Simulation summary

## Zn3PCl2F (space group Pm)
r2SCAN results
magnetic moment: 0.00 Bohr magnetons per atom

## BaCdOTe (space group R3m)
HSE06+D3 results
magnetic moment: 0.00 Bohr magnetons per atom

## La4YON4 (space group Cm)
r2SCAN+rVV10 results
shear modulus: 77 GPa
elastic modulus (E): 194 GPa

## Ag2NiAlO4 (space group P2/m), (100) facet, slab: large
the study of adsorption in BEEF-vdW (on RPBE's structures) results
BEEF-vdW ensemble uncertainty in the O adsorption energy: 0.13 eV
BEEF-vdW ensemble standard deviation of the OOH adsorption energy: 0.37 eV
BEEF-vdW error estimate for the adsorption energy of O relative to that of OOH: 0.29 eV

## hafnia (space group Pbca), (211) facet
r2SCAN results
surface energy: 1.32 J/m2

## BaTh10MgP12 (space group P63/mmc)
r2SCAN results
E_f: -1.62 eV/atom

## ZnInSbTe (space group Pmn21)
r2SCAN results
E_f: -0.38 eV/atom

## Cr4ZrN5 (space group C2/m), (31-1) facet
r2SCAN results
surface energy: 1.97 J/m2

## Ti2Mo4CoAl (space group R-3m), (01-18) facet
r2SCAN results
work function φ: 4.61 eV

## disodium tellurate (space group Pbcn)
r2SCAN results
bulk modulus B0: 73 GPa

## CsK2B6O10Br (space group Cm)
PBE0 results
calculated VBM–CBM gap: 7.20 eV

## Ho4PtTl (space group F-43m)
r2SCAN results
average formation energy E_f for a vacancy set: 1.41 eV

## MgBeSn2P4 (space group I-4)
r2SCANh results
cell volume per atom: 22.2 Å³/atom

## Li3In17N18 (space group Cm), Cu interstitial defect (Cu_i)
r2SCAN results
remark: may include the filling of a band
single-atom copper binding energy in the host: -1.19 eV

## Sc3RhS6 (space group R3)
r2SCAN+rVV10 results
E_f: -1.71 eV/atom

## KBa2Cr4P4 (space group I4mm)
r2SCAN+rVV10 results
remark: the magnetic order is undecided
magnetic moment: 0.00 Bohr magnetons per atom